{"formula": "CuMo3S4", "sg": "P-1", "case": "(001) surface, ending in Cu over S", "xc": "DFT-r2SCAN", "surface energy [J/m2]": 0.59}
{"formula": "CsSbS₂", "sg": "P2₁/c", "case": "(100) facet, top layer Cs, then S", "xc": "r2SCAN+rVV10", "tensile surface stress averaged over directions [N/m]": 0.3}